Calculated properties

intermetallic Fe2Pt3Ni2 (space group No. 8) by EAM (force field) => volume 12 Å³/atom
GaBN2 (space group No. 156), under biaxial strain of +1% in the (0001) plane by SCAN => volume 9 Å³/atom